First-principles data

r²SCAN run on orthorhombic Sn₂Rh₄VNb in Cmmm, #65 (remark: not the ground state) finished: density of states within about 0.4 eV of the Fermi level = 0.474 states/eV per atom, spin polarisation near the Fermi level = 22.13 %, highest zone-centre vibration of the computed cell = 256.9 cm⁻¹, largest spin moment on one atom = 1.964 μB, energy of mixing from VRh2Sn and NbRh2Sn in the I4/mmm structure = -21.93 meV/atom
LDA run on tetragonal Sn₂Zn₄CdMg₅ in I4/mmm, #139, +0.8% isotropic strain within the (001) plane finished: density of states within about 0.4 eV of the Fermi level = 0.341 states/eV per atom
GGA-PBEsol run on orthorhombic Ni₂Co₄Li₃Ge₃ in Imm2, #44 finished: density of states within about 0.4 eV of the Fermi level = 0.451 states/eV per atom, shear modulus (Hill average) = 98.39 GPa, Young's modulus (Hill average) = 246.8 GPa, highest zone-centre vibration of the computed cell = 504.2 cm⁻¹, energy of mixing from LiCo2Ge and LiNi2Ge in the Fm-3m structure = -13.94 meV/atom, Poisson's ratio (Hill average) = 0.254
HSE run on Cu3Ge in P4/mmm, on the lattice of Pd3Ge finished: density of states within about 0.4 eV of the Fermi level = 0.296 states/eV per atom
LDA run on triclinic W₁₀AlNb in P1̄, #2 finished: density of states within about 0.4 eV of the Fermi level = 0.540 states/eV per atom
GGA-PBEsol run on monoclinic NbLuSe₄ in C2/c, #15 finished: density of states within about 0.4 eV of the Fermi level = 0.190 states/eV per atom
vdW-DF run on orthorhombic Ti₃W₆AlTa₂ in Imm2, #44 finished: density of states within about 0.4 eV of the Fermi level = 0.933 states/eV per atom
r²SCAN run on HfMgB4 in P6/mmm, 2 + 2 superlattice finished: density of states within about 0.4 eV of the Fermi level = 0.133 states/eV per atom
SOGGA run on monoclinic In₆Hg₃Hf₂La in C2/m, #12 finished: density of states within about 0.4 eV of the Fermi level = 0.401 states/eV per atom
GGA-PBEsol run on tetragonal RuSi (ruthenium monosilicide) in P4/nmm, #129 finished: density of states within about 0.4 eV of the Fermi level = 0.545 states/eV per atom, Drude plasma energy (mean over directions) = 4.284 eV, Drude plasma energy (in the basal plane) = 4.795 eV, Drude plasma energy (along c) = 3.011 eV, resistivity times mean free path, ρλ (mean over directions) = 12.10 10⁻¹⁶ Ω m², resistivity times mean free path, ρλ (in the basal plane) = 9.426 10⁻¹⁶ Ω m²
optB88-vdW run on Zr6AuSn in Pm-3 finished: density of states within about 0.4 eV of the Fermi level = 0.854 states/eV per atom
r²SCAN run on orthorhombic Ba₂Cl₅ in Ibam, #72 finished: density of states within about 0.4 eV of the Fermi level = 0.225 states/eV per atom
GGA-PBEsol run on A15 Mo₃Ge in Pm3̄n, #223 finished: density of states within about 0.4 eV of the Fermi level = 0.505 states/eV per atom, shear modulus (Hill average) = 128.0 GPa, Young's modulus (Hill average) = 329.4 GPa, elastic constant C11 = 470.0 GPa, elastic constant C12 = 152.0 GPa, elastic constant C44 = 110.6 GPa
WC run on trigonal Ti₂CN in P3̄m1, #164 finished: density of states within about 0.4 eV of the Fermi level = 0.289 states/eV per atom
r²SCAN-L run on trigonal Pt₅S₃Se₅Te₂ in P3m1, #156 finished: density of states within about 0.4 eV of the Fermi level = 0.253 states/eV per atom
WC run on monoclinic Ag₂PdY₃ in C2/m, #12 finished: density of states within about 0.4 eV of the Fermi level = 0.732 states/eV per atom